DFT results

trigonal Fe3Ni2 in #164; optB88-vdW+SOC; calculated band gap: 0.00 eV